Compound  Symmetry  Case  Theory  Remark  Result  experiment
NbWS4  -  sheet, +3.6% biaxial strain in its plane  PET-MAD-S 1.6 (machine-learned potential)  -  E_strain 34.29 meV per atom; average in-plane stress σ_2D (+ tensile, − compressive) 4.689 N/m  -
SnSSe  -  nanosheet  HSE06 hybrid DFT  doubtful  E_vac − E_CBM 4.94 eV  -
CdAs2  I4122  -  PBE+D3  -  computed min. direct gap 0.896 eV  -
Mn2AuAl  Pmmm  -1.5% biaxial strain in the (001) plane  GGA-PBEsol  -  net spin moment 1.45 μB/atom  -
LuScSi2O7  C2  +3.6% biaxial strain in the (100) plane  GGA-PBE  doubtful  directional harmonic mean hole mass ⟨1/m_h*⟩⁻¹ 3.494 m_e  -
Pb4C3Ge  Amm2  -  MS2  doubtful: it includes the strain energy of another functional's geometry  E_form 1.31 eV/atom  -
CoNi2Cu  R3m  -2.4% uniaxial strain along [11-20]  GGA-PBE  -  avg. transverse strain ε_T 0.686 %  -
Ge3SSe2  P-3m1  -  GGA-PBEsol  -  theoretical density 5.464 g/cm3; average nearest-neighbor distance 2.731 Å; a-axis length 3.882 Å; c-axis lattice parameter 9.498 Å; mean bond length between the Ge site and its 6 nearest neighbours 2.744 Å  -
NiPt  R-3m  -  GGA-PBEsol  -  net spin moment 0.50 μB/atom  NiPt (disordered, Fm-3m): saturation moment per atom 0.25 μB (disordered, vibrating sample magnetometer)
cubic NaTaO3  Pm-3m  +3% biaxial strain in the (001) plane  DFT-LDA  without LO-TO splitting  highest phonon wavenumber at q = 0 (without LO–TO splitting) 612 cm^-1  -
ScMo2Cr  P2/m  +1% biaxial strain in the (100) plane  MACE-MPA-0 (machine-learned potential)  -  E_strain 2.099 meV per atom; ⟨σ_∥⟩ (tension positive) 2.112 GPa  -
Ni2PtCuAl2  P-4m2  at 10 GPa  r2SCAN meta-GGA  -  volume per atom 14.2 Å³ per atom  -